Simulation summary

| crystal | space group | theory | shear elastic modulus [GPa] | elastic modulus (E) [GPa] | Poisson's ratio (μ) | theoretical density [g cm⁻³] | bulk modulus B [GPa] | universal elastic anisotropy index | experiment |
|---|---|---|---|---|---|---|---|---|---|
| monoclinic Al10Si2O19 | Pm, No. 6 | r2SCAN | 71.9 | 179 | 0.25 | 3.03 | 109 | 0.94 | Al5SiO9.5 (alloy, mullite, Pbam): density = 3.1 g/cm³ (single crystal, 298 K), bulk modulus = 171 GPa (single crystal, 298 K, derived from single-crystal elastic constants, Brillouin spectroscopy) |